Computed values

Within PBEsol, ε1-copper germanide (Pmmn) (-1.5% uniaxial strain along [001], other dimensions held) is found to have a N(E) within ~0.2 eV of EF of 0.267 states/eV per atom, a strain energy per atom of 1.735 meV/atom and a uniaxial tensile stress (negative in compression) of -3.215 GPa.

Within HSE06, LaGaAl (C2/m) is found to have a N(E) within ~0.2 eV of EF of 0.375 states/eV per atom.

Nb4TiN5 (Amm2) was studied in WC, where its N(E) within ~0.2 eV of EF equals 0.388 states/eV per atom.

Ca2HgCuP2 (P-6m2) was studied in vdW-DF2 (remark: doubtful: it relaxed to a cell whose proportions differ from the given one's by over 8%), where its N(E) within ~0.2 eV of EF equals 0.424 states/eV per atom.

V4C2AsSe (P-6m2) (on the lattice of Ti4C2AsSe) was studied in PBEsol+SOC, where its N(E) within ~0.2 eV of EF equals 0.855 states/eV per atom.

Within SG4, WPtCd (P4/nmm) (+3% biaxial strain in the (001) plane, other dimensions held) is found to have a N(E) within ~0.2 eV of EF of 0.536 states/eV per atom, a strain energy per atom of 39.30 meV/atom and an average of the two in-plane principal stresses (tension taken as positive) of 11.51 GPa.

Within PBEsol, TiAgCu4 (F-43m) is found to have a N(E) within ~0.2 eV of EF of 0.693 states/eV per atom, a GH of 71.41 GPa, a Young's modulus (Voigt–Reuss–Hill average) of 186.2 GPa, a stiffness matrix element C11 of 239.0 GPa, a stiffness matrix element C12 of 117.5 GPa and a stiffness matrix element C44 of 79.56 GPa.

Within r²SCAN+rVV10, SnSi3 (P-6m2) (on the lattice of GeSi3) is found to have a N(E) within ~0.2 eV of EF of 0.116 states/eV per atom.